DFT results

Formula	Symmetry	Functional	Result
Ag₂PO₃F	C2/c	r²SCAN	square root of the per-axis mean-square displacement (MSD) of Ag at 298 K 0.164 Å; square root of the per-axis mean-square displacement (MSD) of P at 298 K 0.129 Å; square root of the per-axis mean-square displacement (MSD) of O at 298 K 0.157 Å; square root of the per-axis mean-square displacement (MSD) of F at 298 K 0.173 Å
MgO	R3̄m	r²SCAN	square root of the per-axis mean-square displacement (MSD) of Mg at 298 K 0.064 Å; square root of the per-axis mean-square displacement (MSD) of O at 298 K 0.065 Å
HgBeSe₂	I4̄2d	r²SCAN	square root of the per-axis mean-square displacement (MSD) of Hg at 298 K 0.144 Å; square root of the per-axis mean-square displacement (MSD) of Be at 298 K 0.107 Å; square root of the per-axis mean-square displacement (MSD) of Se at 298 K 0.098 Å
ZnInAlTe₄	I4̄	r2SCAN+rVV10	square root of the per-axis mean-square displacement (MSD) of Zn at 298 K 0.129 Å; square root of the per-axis mean-square displacement (MSD) of In at 298 K 0.120 Å; square root of the per-axis mean-square displacement (MSD) of Al at 298 K 0.120 Å; square root of the per-axis mean-square displacement (MSD) of Te at 298 K 0.116 Å
NaLiTe	Pnma	r2SCAN+rVV10	square root of the per-axis mean-square displacement (MSD) of Na at 298 K 0.153 Å; square root of the per-axis mean-square displacement (MSD) of Li at 298 K 0.146 Å; square root of the per-axis mean-square displacement (MSD) of Te at 298 K 0.115 Å
β-HfF₄	-	r²SCAN	square root of the per-axis mean-square displacement (MSD) of Hf at 298 K 0.053 Å; square root of the per-axis mean-square displacement (MSD) of F at 298 K 0.103 Å
Cs₂Ag₂ZrTe₄	C222	r2SCAN+rVV10	square root of the per-axis mean-square displacement (MSD) of Cs at 298 K 0.161 Å; square root of the per-axis mean-square displacement (MSD) of Ag at 298 K 0.154 Å; square root of the per-axis mean-square displacement (MSD) of Zr at 298 K 0.108 Å; square root of the per-axis mean-square displacement (MSD) of Te at 298 K 0.132 Å
CsLi₂(OH)₃	P2₁/m	r²SCAN	square root of the per-axis mean-square displacement (MSD) of Cs at 298 K 0.135 Å; square root of the per-axis mean-square displacement (MSD) of Li at 298 K 0.131 Å; square root of the per-axis mean-square displacement (MSD) of O at 298 K 0.135 Å; square root of the per-axis mean-square displacement (MSD) of H at 298 K 0.187 Å
beta-V₃S	-	r²SCAN	square root of the per-axis mean-square displacement (MSD) of V at 298 K 0.064 Å; square root of the per-axis mean-square displacement (MSD) of S at 298 K 0.068 Å
RhNbO₄	I4₁md	r²SCAN	square root of the per-axis mean-square displacement (MSD) of Rh at 298 K 0.052 Å; square root of the per-axis mean-square displacement (MSD) of Nb at 298 K 0.066 Å; square root of the per-axis mean-square displacement (MSD) of O at 298 K 0.073 Å
Mg2MnO4	P4122	r2SCAN+U	square root of the per-axis mean-square displacement (MSD) of Mg at 298 K 0.069 Å; square root of the per-axis mean-square displacement (MSD) of Mn at 298 K 0.054 Å; square root of the per-axis mean-square displacement (MSD) of O at 298 K 0.068 Å
bridgmanite (MgSiO₃)	-	r²SCAN	square root of the per-axis mean-square displacement (MSD) of Mg at 298 K 0.070 Å; square root of the per-axis mean-square displacement (MSD) of Si at 298 K 0.049 Å; square root of the per-axis mean-square displacement (MSD) of O at 298 K 0.059 Å
CaMnOSe	Cmc2₁	r²SCAN	square root of the per-axis mean-square displacement (MSD) of Ca at 298 K 0.099 Å; square root of the per-axis mean-square displacement (MSD) of Mn at 298 K 0.109 Å; square root of the per-axis mean-square displacement (MSD) of O at 298 K 0.098 Å; square root of the per-axis mean-square displacement (MSD) of Se at 298 K 0.100 Å
Sr₂LaMoO₆	P2₁/c	r2SCAN+U	square root of the per-axis mean-square displacement (MSD) of Sr at 298 K 0.096 Å; square root of the per-axis mean-square displacement (MSD) of La at 298 K 0.080 Å; square root of the per-axis mean-square displacement (MSD) of Mo at 298 K 0.063 Å; square root of the per-axis mean-square displacement (MSD) of O at 298 K 0.104 Å
NASICON-type RbZr₂(PO₄)₃	-	r²SCAN	square root of the per-axis mean-square displacement (MSD) of Rb at 298 K 0.189 Å; square root of the per-axis mean-square displacement (MSD) of Zr at 298 K 0.065 Å; square root of the per-axis mean-square displacement (MSD) of P at 298 K 0.072 Å; square root of the per-axis mean-square displacement (MSD) of O at 298 K 0.114 Å
YOF	Pnma	r²SCAN	square root of the per-axis mean-square displacement (MSD) of Y at 298 K 0.064 Å; square root of the per-axis mean-square displacement (MSD) of O at 298 K 0.074 Å; square root of the per-axis mean-square displacement (MSD) of F at 298 K 0.108 Å